Calculated properties

LiCuO (P4/mmm); r2SCAN+rVV10; shear modulus: 58 GPa; Young's modulus: 144 GPa
Si2H6ICl (Cm); r2SCAN+D4; net moment: 0.0 μB/atom
PbSnO3 (Fd-3m); r2SCAN; net moment: 0.0 μB/atom
magnesium fluosilicate (I4/m); r2SCAN0; computed least direct gap: 11.58 eV; density: 2.96 g/cm³; energy above competing phases: -68 meV/atom
BaTe2O7 (Imma); r2SCAN; volume: 16 Å³/atom
LiAlO2 (P3121); r2SCAN; density: 2.76 g/cm³; cohesive energy: 5.56 eV/atom; vs expt.: LiAlO2 (phase not stated): density 2.554 g/cm³
Pb2BiSbO6 (R-3); r2SCAN; energy of formation: -1.4 eV/atom
Zn3FeTeSe3 (Pmm2); r2SCAN; energy of formation: -0.6 eV/atom
2H-copper aluminum dioxide (P63/mmc); HSE06; computed band gap: 3.5 eV
ScPtGa intermetallic (Pnma); r2SCAN; bulk modulus: 135 GPa
TlPd2Se3 (thallium palladium selenide) (P-3m1); r2SCAN+rVV10; bulk modulus: 39 GPa
MnVF6 (manganese vanadium fluoride) (P21/c); r2SCAN; density: 3.44 g/cm³; energy above competing phases: -17 meV/atom; cohesive energy: 4.73 eV/atom
Zr6Pd2Pt intermetallic (I4/mcm); r2SCAN; net moment: 0.0 μB/atom
sodium acid sulfate (P1); r2SCAN; energy of formation: -1.6 eV/atom; vs expt.: NaHSO4 (P-1): formation enthalpy -1126 kJ/mol (298 K)
C2H2Cl2 (P21/c); rev-vdW-DF2; energy of formation: -0.1 eV/atom
RbK2YV2O8 (P-3m1); r2SCAN; density: 3.44 g/cm³; energy above competing phases: -6 meV/atom; cohesive energy: 5.57 eV/atom
ThOsI (thorium osmium iodide) (P-3m1); r2SCAN+rVV10; density: 9.78 g/cm³; energy above competing phases: 50 meV/atom; cohesive energy: 6.29 eV/atom; states at Fermi level: 0.54 per eV per atom
LiGa2F7 (C222); r2SCAN; density: 3.84 g/cm³; energy above competing phases: 25 meV/atom; cohesive energy: 4.28 eV/atom
KMg2AlS4 (potassium magnesium aluminum sulfide) (I-42m); r2SCAN; net moment: 0.0 μB/atom
Li3V4N8 (P-4); r2SCAN; volume: 12 Å³/atom
PbMg(TeO3)2 (R-3); r2SCAN; volume: 16 Å³/atom
LiHCO3·H2O (P1); r2SCAN; volume: 8 Å³/atom
Ti5Be2B4 (titanium beryllium boride) (Immm); r2SCAN; net moment: 0.0 μB/atom
UPdAsH (P3m1); r2SCAN; volume: 16 Å³/atom
PbBiAs2 (lead bismuth arsenide) (R3m); r2SCAN; energy of formation: 0.0 eV/atom
caesium magnesium fluoride (Pm-3m); r2SCAN; net moment: 0.0 μB/atom
SrCN3H3 (P63/m); PBE; volume: 12 Å³/atom
YMnAl intermetallic (P-62m); r2SCAN; energy of formation: -0.3 eV/atom
Co2NiPd intermetallic (P4/nmm); a learned potential, on a structure that the potential relaxed and DFT didn't; volume by a learned potential, on a structure that it relaxed and DFT didn't: 11.89 Å³ per atom; formation energy by a learned potential, on a structure that it relaxed and DFT didn't: 0.008 eV per atom; energy above rivals by a learned potential, on a structure that it relaxed and DFT didn't: 41 meV per atom
ScMnIn (Imma); r2SCAN; volume: 20 Å³/atom
Li3AlS3 (lithium aluminum sulfide) (C2/m); r2SCAN+rVV10; energy of formation: -1.4 eV/atom
CsAsO3 (Pbcm); r2SCAN+rVV10; density: 4.62 g/cm³; energy above competing phases: 22 meV/atom; cohesive energy: 4.17 eV/atom